r2SCAN ΔSCF on r2SCAN+rVV10 geometries predicts that a surface O atom (bonded to Si, and to Co of the adsorbate; 0.3 Å below the adsorbate-free surface's top heavy atom) beside the adsorbed product of the step O-Co(C5H5)* + H2S → O-Co(SH)* + CpH (earlier: CoCp2 binds at O-H and loses Cp as CpH) on α-cristobalite SiO₂ (101) with silanol number αOH = 4.9 nm⁻² (single silanols) (surface coverage 0.61 nm⁻²) (remark: its lab check passed, but had no case like this; the product may have lower forms) has a BE(O 1s) relative to E_vac of the surface prior to adsorption (single-line experimental calibration) of 536.09 eV, an O 1s core-level shift with respect to the substrate line of -1.88 eV, an O 1s core-level shift excluding final-state screening, relative to the same line of the substrate of -1.21 eV and a final-state component of the O 1s CLS (referenced to the substrate line) of -0.67 eV.